Calculated properties

formula & symmetry & functional & calculated band gap [eV] \\
\hline
TbSBr & P4/nmm & WC & 0.0 \\
TaCu$_{5}$Al$_{4}$ & #123 & DFT-PBEsol & 0.0 \\
ordered In$_{0.5}$Ga$_{0.5}$ & #11 & DFT-HSE06 & 0.0 \\
Cs2ThBr2I4 & C2/m & DD-r²SCANH+SOC & 5.3 \\